Computed values

According to GFN1-xTB (tight binding), PtNi3Si4 in Pm (-1.5% biaxial strain in the (001) plane) (remark: doubtful: it relaxed to a cell whose proportions differ from the given one's by over 8%) has a volume of 14 Å³/atom.
According to PET-MAD-S 1.6 (machine-learned potential), W2Mo5N7 in P-6m2 has a volume of 10 Å³/atom.